DFT results

- ZrTi6Sn4 (C2/m), Sb substituting for Sn (12-fold site), 1 in 12: DFT-r2SCAN mean density of states in a window of roughly ±0.4 eV centred on EF 0.959 states/eV per atom
- Ag2HgI4 (I-42m), (101) surface, 22.6 Å film: DFT (LDA) electron affinity 4.78 eV
- monoclinic MnFe3Ni8 (C2), Zn_Fe (next to 12 Ni), 1 in 12: DFT-PBEsol unit-cell edge length a 4.934 angstrom, lattice constant b 4.935 angstrom, cell length c 10.95 angstrom, average bond length at the dopant site (12 nearest neighbors) 2.496 angstrom, per-atom volume change ΔV/V0 0.176 %
- ScZrS (P4/nmm), (100) surface, 9.0 Å film: DFT-HSE06 mean density of states in a window of roughly ±0.2 eV centred on EF 0.650 states/eV per atom
- rhombohedral Sr2P (R-3m), (10-11) surface plane, 11.2 Å film: DFT-r2SCAN computed energy gap 0.00 eV
- CsCl-type cobalt monosilicide, Ti_Co, 6.25% Ti: v2-sregTM mean density of states in a window of roughly ±0.4 eV centred on EF 0.475 states/eV per atom, degree of spin polarisation around EF -31.11 %, total magnetic moment per cell 10.46 Bohr magnetons, maximum atom-resolved spin moment 0.825 Bohr magnetons
- rhombohedral Na2ZrCl6 (sodium zirconium chloride) (R-3), 2D slab, 1 layer: r2SCAN+D3(BJ) cleavage energy Ecl 0.18 J m-2
- trigonal CoAg3C6N6 (P-31m), v_Ag[0], 32-atom cell: PBEsol+U total magnetic moment per cell 1 Bohr magnetons, maximum atom-resolved spin moment 0.243 Bohr magnetons
- tetragonal NbW2Si6 (I4/mmm): PET-OMat-S (machine-learned potential) bulk modulus K 196 GPa
- triclinic CuB2SnO6 (P-1), S_O (site 1 of 3), 1 in 18: SOGGA11 total magnetic moment per cell 3 Bohr magnetons, maximum atom-resolved spin moment 0.667 Bohr magnetons
- tetragonal MgIr2In (P4/mmm), Mg_Ir[0], 32-atom cell: DFT-PBEsol mean density of states in a window of roughly ±0.4 eV centred on EF 0.311 states/eV per atom
- orthorhombic LuScZrO5 (Cmc21), v_Lu[0], 32-atom cell, from the pure elements: r2SCAN+D3(BJ) (remark: doubtful: it includes the strain energy of another functional's geometry) formation energy E_f 14.54 eV